SiO2(101) (α-cristobalite, 4.9 single silanols/nm²), band of the symmetric C-H stretch of CH2 bonded to C and N (mixed with the symmetric C-H stretch of CH3 bonded to C; 2 modes per cell) at the reacting site after the step O-SiMe3* + SiH2(NEt2)2 → O-SiH2(NEt2)* + SiMe3(NEt2) (earlier: SiMe3(NMe2) binds at O-H and loses NMe2 as HNMe2), A_cell = 1.6 nm² | rev-vdW-DF2 (remark: such values missed their lab check in r2SCAN+rVV10; the product may have lower forms) | harmonic wavenumber (intensity-weighted mean) 2940 cm-1